Computed values

Compound & Space group & Case & Method & Remark & Result & observed \\
\hline
willemite-II Si$_{3}$N$_{4}$ & - & - & LAK & - & calculated smallest direct gap 5.339 eV & Si3N4 (c (cubic), Fd-3m): band gap = 4.8 eV \\
NbSi$_{2}$C$_{2}$Sn & Imm2, orthorhombic & at 3 GPa & PET-OMAD-S (machine-learned potential) & - & volume 14.3 Å³ per atom & - \\
AlRh2 & I4/mmm & - & r²SCAN & - & density of states within about 0.2 eV of the Fermi level 1.016 states/eV per atom; mean Fermi velocity 3.349 10⁵ m/s & - \\
ordered Al$_{0.75}$In$_{0.25}$N & P-43m, cubic & - & HSE & - & calculated smallest direct gap 3.611 eV & - \\
strontiofluorite (SrF$_{2}$) & - & - & GGA-PBE & - & static permittivity 7.8 & static permittivity = 6.5 (300 K, 500 Hz to 100 GHz) \\
GaTlZnO$_{4}$ & R3m, rhombohedral & +2% axial strain in the [11-20] direction & HSE03 & - & calculated smallest direct gap 1.514 eV & - \\
Ni$_{3}$Co$_{4}$Mn & P-4m2, tetragonal & - & GGA-PBEsol & - & lattice constant a 3.506 Å; lattice constant c 6.904 Å; density 9.135 g/cm³; mean distance to the nearest neighbour 2.433 Å; shortest distance from Co to its first shell of neighbours 2.406 Å; longest distance from Co to its first shell of neighbours 2.515 Å & - \\
Ru$_{6}$LaLuSi$_{4}$ & P6/mmm, hexagonal & - & PW91 & doubtful & density of states within about 0.4 eV of the Fermi level 0.812 states/eV per atom & - \\
ordered Hg$_{0.5}$Zn$_{0.5}$Al$_{3}$ & P4/mmm, tetragonal & -2.4% isotropic strain within the (110) plane & GGA-PBEsol & - & volume 16.5 Å³ per atom & - \\
MgCd3ZnTe5 & Cm & -2% biaxial strain in the (001) plane & r²SCAN & - & lattice constant a 14.81 Å; lattice constant b 4.462 Å; lattice constant c 11.23 Å; density 5.377 g/cm³; mean distance to the nearest neighbour 2.732 Å; shortest distance from Mg to its first shell of neighbours 2.762 Å & - \\
ordered W$_{0.75}$Mo$_{0.25}$SeTe & Pmm2, orthorhombic & -2% axial strain in the [001] direction & rev-vdW-DF2 & doubtful & hole mass (harmonic mean over directions) 1.147 m_e & - \\
PdNi & R-3m, rhombohedral & - & GGA-PBE & - & Drude plasma energy (along c) 5.624 eV; resistivity times mean free path, ρλ (mean over directions) 6.188 10⁻¹⁶ Ω m²; resistivity times mean free path, ρλ (in the basal plane) 5.765 10⁻¹⁶ Ω m²; resistivity times mean free path, ρλ (along c) 7.253 10⁻¹⁶ Ω m² & - \\